DFT results

Q: What does PBEsol on HSE06 geometries give for Os incorporated on the Ti sublattice in tetragonal SrTiO3 (I4/mcm, #140) (charge -1, spin 1/2, about C4h symmetry, nucleus: Ti with 6 O at 1.85 to 2.02 Å, 3.87 Å from the atom with the most spin, mean of 2 alike) (remark: hardly checked against measurements for such a metal; some of the distortion may be the host's own)?
A: The A_iso(⁴⁷Ti) is -0.31 MHz and the axial component of the ⁴⁷Ti hyperfine tensor, (A∥ − a_iso)/2 is 0.13 MHz.

Task: estimate the DD-PBE0 on HSE06 geometries result for Os incorporated on the Ti sublattice in rutile (TiO2) (charge 0, spin 1, about D2h symmetry, nucleus: Ti with 6 O at 1.92 to 1.97 Å, 3.59 Å from the atom with the most spin, mean of 4 alike) (remark: hardly checked against measurements for such a metal).
Answer: A_iso(⁴⁷Ti) 0.42 MHz and axial component of the ⁴⁷Ti hyperfine tensor, (A∥ − a_iso)/2 0.08 MHz

Q: What does DD-PBE0 on HSE06 geometries give for a Be–Ti defect pair (Be(Si)–Ti(Si)) in 4H-SiC (P6_3mc, #186) (4H polytype, charge -1, spin 1/2, on the hexagonal site of Si and the quasi-cubic site of Si, about C1 symmetry, nucleus: Ti with 4 C at 1.95 to 2.06 Å, part of the defect, 4.42 Å from the atom with the most spin) (remark: transition-metal guests' couplings missed their lab check)?
A: The A_iso(⁴⁷Ti) is -0.11 MHz and the axial component of the ⁴⁷Ti hyperfine tensor, (A∥ − a_iso)/2 is -0.58 MHz.